Compound; Space group; System; Functional; Remark; Result
alpha-quartz SiO2; P3221; Al on Si's site next to N on O's site, charge 0, C1 symmetry, atom: the defect's N, with 1 Si and 1 Al as neighbours; r2SCAN; -; "Einstein wavenumber ν̃_E in the stiffest direction with the remaining atoms held fixed 786 cm-1; second-highest vibrational wavenumber from the single-atom partial Hessian (all other atoms frozen) 334 cm-1; single-atom vibrational frequency in the softest direction with all other atoms frozen 285 cm-1"
low-density non-crystalline InGaZnO4 (mass density 4.75 g/cm³); -; Zn atom (bonded to 4 O at 1.90 to 2.01 Å), pristine, quenched model 8; r2SCAN; "such values missed their lab check; a learned potential made the glass"; "QCC C_Q for Zn-67 -12.8 MHz; ηQ 0.67"
baddeleyite-type HfO2; -; Re-for-Hf substitution, total magnetic moment 2 μB for q = +1 and 3 μB for q = 0; HISS + one-dimensional multiphonon theory with HSE06 coupling; "a lower electronic state was found; the host also self-traps holes; from an extrapolated curve; depends on where the coupling is taken; such values missed their lab check badly, and real capture can be far faster"; σp (direct multiphonon, 300 K, q = 0) 3.5e-23 cm²
otherwise clean Si(001)-2×1, with one C atom in the nearest like top site that isn't bonded to the site; -; reaction Cl* + H* → HCl(g) (recombinative desorption) at the two atoms of one dimer (Si-Cl and Si-H), 2.36 nm² cell; r2SCAN+rVV10; -; zero-point vibrational energy (ZPVE) correction to the reaction energy for forming the separated products -0.08 eV
amorphous In-Ga-Zn oxide (In:Ga:Zn = 2:2:1); -; "O atom (bonded to 1 In, 1 Ga and 1 Zn; 3.27 Å from the defect) at interstitial H (charge -1; as a hydroxyl; nearest metals Zn at 2.5 Å, In at 2.7 Å, Zn at 2.7 Å, In at 3.0 Å and Ga at 3.1 Å)"; LAK on r2SCAN geometries; "such values missed their lab check; a learned potential made the glass; metals trap two of the electrons, and in HSE06 such forms are almost never as stable as charge +1"; ¹⁷O QCC (C_Q) 2.66 MHz
Mo(110) (clean surface); -; "Mo(CO)6 adsorbed on a full inhibitor layer of (dimethylamino)trimethylsilane (bound by SiMe3(NMe2) → SiC5H14N* + ½ H2; 2.0 per nm²), lateral cell area: 1.54 nm²"; transition-state theory on optB88-vdW//r2SCAN+rVV10; "not checked against measurements; it binds more strongly between the inhibitors; its electronic state is in doubt; with estimated vibrations"; 150 °C rate constant for desorption as the intact molecule, as log10(k/s⁻¹) 12.6
amorphous Al2O3 surface with an OH density of 7.2 nm⁻²; -; "reaction O-H* + Mo(PhEt)2 → O-Mo(PhEt)(PhEt·H)* (Mo(PhEt)2 = bis(ethylbenzene)molybdenum) at a full inhibitor layer of ethanol (bound by EtOH + OH* → C2H5O* + H2O; 5.4 per nm²), lateral cell area: 1.11 nm²"; rev-vdW-DF2//r2SCAN+rVV10; "not checked against measurements; a spectator ligand has slipped on or left its metal; one patch of a glass that a learned potential made; the slab has a lower form"; final-state energy with products adsorbed, relative to reactants at infinite separation 2.77 eV
bare Ru(0001); -; "reaction [C5H6O2]H* + Hf(NEtMe)4 → [C5H6O2]Hf(NEtMe)3* + HNEtMe (Hf(NEtMe)4 = tetrakis(ethylmethylamido)hafnium) at a full inhibitor layer of acetylacetone (enol) (bound by Hacac → C5H7O2* + ½ H2; 2.5 per nm²), less one molecule per cell,, 1.57 nm² cell, gas at 10 Pa"; transition-state theory on rev-vdW-DF2//r2SCAN+rVV10; "not checked against measurements; with estimated vibrations"; "Arrhenius activation energy of the reaction from the adsorbed state at 250 °C 0.08 eV; base-10 logarithm of the unimolecular rate constant from the adsorbed state in s⁻¹ at 250 °C 8.9; base-10 logarithm of the reverse rate coefficient in s⁻¹ at 250 °C 5.3; log10 of the fraction of impinging molecules that react at 250 °C -1.8"
elementary step C2H5* → C2H4* + H* at the N/Ti-terminated (100) surface of TiN; -; -; rev-vdW-DF2; not checked against measurements; ΔE of reaction with adsorbates at infinite separation 0.90 eV
otherwise bare In0.5Ga0.5As(110); -; reaction CH3* + H* → CH4(g) (recombinative desorption) at two bonded surface atoms (Ga-CH3 and As-H), 1.46 nm² slab cell; transition-state theory on ωB97M-V//r2SCAN+rVV10; "r2SCAN+rVV10 missed its lab check on barriers; a higher saddle may lie on the way; one random arrangement of the alloy"; "log k (base 10, s⁻¹), 400 °C 0.1; log k (base 10, s⁻¹), 550 °C 2.5; log k (base 10, s⁻¹), 700 °C 4.1"
SiH3Cl* → SiH3* + Cl* step on ruthenium/silicon-terminated CsCl-type RuSi(110); -; -; optB88-vdW//rev-vdW-DF2; "the same calculation in rev-vdW-DF2 missed its lab check; the saddle has no imaginary mode on a rigid slab; it probably has a faster way to split"; "transition-state energy relative to the adsorbed reactant 0.83 eV; transition-state level on the energy profile, with the gas-phase reactant as zero -0.66 eV"
zinc-blende GaP; F-43m; O on P's site, net spin 0 μB at charge +1 and 1 μB at charge 0; r2SCAN; "other motions may carry the capture; this level is far from its measurements; such barriers missed their lab check, and real ones can be far lower"; nonradiative electron capture barrier in the Marcus approximation, charge state +1 before capture 0.16 eV